First-principles data

Al4SiC4 in P63mc / r2SCAN meta-GGA / electronic permittivity by r2SCAN: 7.11
tetragonal Ti₂Ni₂Ga in No. 136 / r2SCAN meta-GGA / density: 6.89 g/cm³ / energy above competing phases: -7 meV/atom / cohesive energy: 4.82 eV/atom / states at Fermi level: 0.68 per eV per atom
orthorhombic Fe₃Ni in No. 65, V_Ni⁰ defect, in the nickel-rich limit / r2SCAN meta-GGA / formation energy: 1.65 eV
tetragonal ZrGeO₄ (zirconium orthogermanate) in No. 88, V_O⁰ defect, in the oxygen-rich limit / HSE06 hybrid DFT / formation energy: 4.22 eV